DFT results

According to transition-state theory on rev-vdW-DF2//r2SCAN+rVV10, the reaction Hf(NEtMe)4 → C12H31HfN4* + H* (by C-H scission, on the surface's metal atoms; Hf(NEtMe)4 = tetrakis(ethylmethylamido)hafnium) on clean TiN (100) facet (A = 1.16 nm², P = 10 Pa) (remark: this method missed its lab check on sticking probabilities; crowded by its periodic images) has an Arrhenius activation energy of the surface reaction starting from the adsorbed state at 250 °C of 1.02 eV, a decadic logarithm of the rate coefficient in s⁻¹ for reaction out of the adsorbed state at 250 °C of 3.1, a lg(k_rev/s⁻¹), T = 250 °C of 8.6 and a log10 of the reaction probability at 250 °C of -0.4.

At the B3LYP-D4/C-PCM with no outer waters level, FeF5(H2O)²⁻ (aq) (octahedral, spin multiplicity 6) shows a largest harmonic wavenumber of 3827 cm-1.

According to rev-vdW-DF2//r2SCAN+rVV10, the reaction HCl(g) → HCl(surface, split or whole) on AlN(10-10), with one OH on each top Al and one H on each top N, after adsorbing 2.2 HCl per nm² (0.93 nm² cell) (remark: not checked against measurements; a rebuilt layer, which a real surface needn't reach; the starting surface has a lower form) has a mean ΔE_rxn from zero up to this coverage of -1.04 eV and an average ΔE of reaction over the coverage range from 1.1 per nm² to the present coverage of -1.38 eV.

According to HSE, extra H atom at an interstitial site near the amorphous HfO2/amorphous Al2O3 interface (1.9 Å from interface 2 in a-Al2O3, bonded to 1 O for q = +1 and to 2 Hf for q = -1, EF at the VBM of a-HfO2, relative to H2 molecules) (remark: one site in one model; not checked against measurements) has a ΔEf, charge state +1 of -2.75 eV.

At the PBEsol ΔSCF on r2SCAN+rVV10 geometries level, a Cl atom (bonded to Si; Cl-Si 2.12 Å; one of 3 alike) of intact adsorbed Si2Cl6 on clean a-InGaZnO4 slab (at a coverage of 0.86/nm²) (remark: its lab check passed, but had no case like this; one small patch, and a learned potential made the glass; at best metastable, as a reacted form is lower) shows an EB(Cl 2p3/2) (adsorbate-free surface E_vac = 0, calibrated to one experimental line) of 204.90 eV.

According to optB88-vdW//rev-vdW-DF2, the reaction CH2CHC(O)CCHC* + O* → CHCHC(O)CCHC* + OH* on Mo(110) (remark: the same calculation in rev-vdW-DF2 missed its lab check) has an energy barrier measured from the isolated adsorbed reactants of 1.55 eV.

According to rev-vdW-DF2//r2SCAN+rVV10, the etch step (*O)3Si(NH2) + HF(g) + H2O(g) → (*O)2SiF(NH2) + *OH + H2O(g) (HF breaking the Si-O back bond, with H2O as the proton's relay) on low-cristobalite SiO2(101) carrying 4.9 single silanol (≡Si–OH) sites per nm² (A_cell = 1.63 nm²) (remark: r2SCAN+rVV10 missed its lab check on barriers; a better way to the gas may need less) has an overall energy barrier (largest increase from any state to a subsequent one, including desorption) of 1.58 eV.

According to r²SCAN, wurtzite GaN with Mg on 8.33% of the cation sites and Nb on 4.17% of the cation sites (stress-free, one quasi-random Ga42Mg4Nb2N48 cell, single domain) (remark: the same calculation in r2SCAN+rVV10 missed its lab check) has a piezoelectric tensor component d33 of 3.4 pm/V, a piezoelectric tensor component d31 of -1.6 pm/V, a piezoelectric tensor component d15 of -2.9 pm/V and an effective piezoelectric coefficient d33,f of a clamped film along c of 2.49 pm/V.

According to r2SCAN+rVV10, the etch step *AlCl + *O + HF(g) + HF(g) → *AlCl-F + *O-H + HF(g) (HF splitting its H-F bond over AlCl and O, with a second HF as the proton's relay) on chlorinated α-Al2O3(0001) surface with 5.1 terminal Cl/nm² and 5.1 bridging OH/nm² (A_cell = 1.37 nm²) (remark: not checked against measurements; a higher saddle may lie on the way; the saddle covers only a later part of the step; the saddle covers only part of the step) has a reverse activation barrier with respect to the adsorbed final state of 0.34 eV.

At the CCSD(T) with measured sublimation enthalpies and rev-vdW-DF2's formation energy of the solid level, the reaction Ti(CH3)Cl3(g) + Al(CH3)3(g) → TiAl(s) + 1/2 C2H6(g) + 3 CH3Cl(g) shows a ΔH_298K for the reaction of 3.02 eV.

At the r²SCAN level, an Ir interstitial (Ir_i) in β-Si3N4 in P6_3/m (total magnetic moment 0 μB for q = +3 and 1 μB for q = +2) shows a ΔQ (+3/+2) of 1.80 amu^½ Å and a largest shift in atomic position between the relaxed +3 and +2 charge states of 0.28 Å.

At the r2SCAN+rVV10 level, ZnO with 66.7% cation-site Mg doping in the layered-hexagonal (h-BN-type) phase, layers held planar (on a wurtzite-phase (0001) template at +2% epitaxial strain, single quasirandom Mg32Zn16O48 supercell) (remark: not checked against measurements) shows an a-axis lattice constant of 3.322 Å and a c-axis lattice parameter of 4.403 Å.

At the ωB97M-V/SMD//B3LYP-D4 level, the aqueous cleavage of the Si-N bond of Si(NH2)2F-NHSiH3 (a cluster model of silicon nitride) by HF2⁻ (3 further explicit waters, etchant at 1 mol/L, a second alternative to the lowest path found, associative path) (remark: this method missed its lab check; ωB97M-V's Si-N barriers are far below those from measured etch rates) shows a free energy of activation ΔG_act (25 °C, max. rise from reactants or any prior minimum) of 68.0 kJ/mol.

At the r2SCAN+rVV10//rev-vdW-DF2 level, the reaction Hacac* → acac* + H* on Al-terminated RuAl(100) (Hacac: acetylacetone (enol), acac: acetylacetonate) (remark: the same calculation in rev-vdW-DF2 missed its lab check) shows an ETS − EIS, with the adsorbed reactant as initial state of 1.21 eV and an ETS − E(gas-phase reactant) of -1.44 eV.

At the DFT-LDA level, a bilayer of α-In2Se3-type Ga2Se3 (fourfold side up) on α-In2Se3-type Ga2Se3 (fourfold side down) in AbBcA CaBbC stacking (stacking notation starts at the bottom, capitals mark anions) (remark: not checked against measurements) shows an energy relative to AbBcA BcAaB stacking of 18.90 meV per unit cell, an interlayer distance between facing atomic planes of 3.057 Å, an interlayer shear mode of rigid layers of 11.9 cm-1 and an interlayer breathing mode of rigid layers of 23.6 cm-1.

At the RPBE level, Bi segregated at the Σ3 (112)[1-10] symmetric tilt grain boundary in fcc Cu (area per solute atom of 0.63 nm²) (remark: only its sign in r2SCAN was checked against measurements) shows a Rice-Wang ΔW_sep per solute, no solute migration to a better surface site after cleavage (< 0 embrittling) of -1.06 eV.

According to GGA-PBEsol, wurtzite AlN with La on 25% of the cation sites (stress-free, one quasi-random Al36La12N48 cell) (remark: the same calculation in HSE06 missed its lab check) has a calculated E_gap (counting any defect levels) of 1.88 eV.

At the r2SCAN with semicore states level, an O atom (bonded to 2 In and 1 Zn at 2.06 to 2.12 Å) in amorphous oxide with a metal composition of In:Ga:Zn = 2:1:1 (pristine, quenched model 6) (remark: such values missed their lab check; a learned potential made the glass) shows a ¹⁷O NMR quadrupolar coupling parameter C_Q of -2.74 MHz.

At the r2SCAN+rVV10 on r2SCAN geometries level, an isolated In atom dissolved in a-SiOₓ of composition x = 1.5 (EF at midgap) (remark: not checked against measurements; the glass is a bond-switching model) shows a charge state with the lowest formation energy of 1 e.

At the rev-vdW-DF2 level, the reaction Cl2* → 2 Cl* on Si-terminated C49-TiSi2(021) (axes a < c < b) (remark: this method missed its lab check; no saddle, as the path falls straight to the products; a reactant or product has no intact minimum) shows a peak energy of the proposed reaction pathway with respect to the gaseous reactant of -0.96 eV.

According to HSE06 + Boltzmann transport with a constant mean free path, HfRuSi in Ima2 (r2SCAN-optimized geometry with lattice parameters c < a < b) (remark: the same calculation in r2SCAN missed its lab check; so anisotropic that a polycrystal's value can lie far from the mean) has a 1/(e·abs(mean RH)) at 295 K of 1.44 ×10²² cm⁻³ and a μH/λ at 295 K (mean free path λ in nm) of 1.24 cm² V⁻¹ s⁻¹.

At the LDA on r2SCAN+rVV10 geometries level, yttrium substituted on the hafnium site at the 180° domain wall on (010) in ferroelectric Pca2_1 Hf0.5Zr0.5O2 (with the tetragonal pattern kept and the polar layers in register, cations ordered in planes that alternate along c, at -2% biaxial strain across the polar axis, charge -1, defect at (0, 0, 0) of the non-polar parent's cell, one defect per 53 Å² of wall) (remark: not checked against measurements; the periodic cell distorts the wall's potential step; a lower state, in which the wall leaves or distant rows reverse, isn't counted; uncorrected for its images' field, which can attract the wall) shows a defect–domain-wall binding energy (positive = attractive) of 0.372 eV.

According to B3LYP-D4/C-PCM, the aqueous cleavage of the Si-Ge bond of SiH(GeH3)(OH)-GeH3 (a cluster model of SiGe) by F⁻ (3 further explicit waters, etchant at 1 mol/L, associative path) (remark: this method missed its lab check; ωB97M-V's barriers for Ge and SiGe are far above those from measured etch rates) has an increase in Gibbs energy at 25 °C across the pair of points setting the barrier in ωB97M-V of 47.7 kJ/mol.

According to r²SCAN, an O atom (neighbours Ga at 1.83 Å (which has 4 O), Ga at 1.88 Å (4 O), Ga at 1.94 Å (3 O); 2.7 Å from the defect) at an O vacancy (charge +1; the missing O was bonded to 3 Ga; nearest metals Ga at 1.8 Å, Ga at 1.9 Å, Ga at 2.9 Å, Zn at 3.7 Å and Ga at 3.7 Å) in amorphous gallium zinc oxide with an atomic Ga:Zn ratio of 5:1 (remark: not checked against measurements; a learned potential made the glass; this form is never the stable one in HSE06) has a ¹⁷O a_iso of -92.0 MHz, a ¹⁷O hyperfine principal value (smallest in magnitude) of -83.0 MHz, an intermediate-magnitude principal component of the oxygen-17 hyperfine interaction of -83.0 MHz and a largest-magnitude ¹⁷O A-tensor principal component of -110 MHz.